DFT results

r2SCAN meta-GGA predicts that interstitial Li (Li_i) diffusion in cubic titanium carbide in No. 225 (remark: not checked against measurements) has a migration barrier (in all three dimensions) of 1.56 eV and a solution energy at the highest saddle (against bulk Li) of 5.32 eV. r2SCAN meta-GGA gives vacancy-mediated Mo diffusion in tetragonal iridium oxide in No. 136 (on Ir's site, paired with a vacancy of Ir) (remark: not checked against measurements; a lower path may be missing; activation energies built on it missed their lab check) a migration barrier (in all three dimensions) of 5.63 eV and a top of the highest hop in which the guest moves (above the lowest guest-vacancy pair) of 4.97 eV. optB86b-vdW on r²SCAN geometries predicts that vacancy-mediated Si diffusion in hexagonal molybdenum phosphide in No. 187 (on Mo's site, paired with a vacancy of Mo) (remark: not checked against measurements; a structure wasn't relaxed in its final electronic state; activation energies built on it missed their lab check) has a migration barrier (within the (001) plane) of 3.55 eV, a upper bound on the migration barrier (in all three dimensions) of 4.43 eV and a top of the highest hop in which the guest moves (above the lowest guest-vacancy pair) of 3.55 eV. optB86b-vdW on r²SCAN geometries gives interstitial Sn (Sn_i) diffusion in orthorhombic rhodium silicide in No. 62 (axes b < a < c) (remark: not checked against measurements) a migration barrier (along [010]) of 2.36 eV, a migration barrier (within the (100) plane) of 2.47 eV, a migration barrier (in all three dimensions) of 2.55 eV and a solution energy at the highest saddle (against bulk Sn) of 5.66 eV.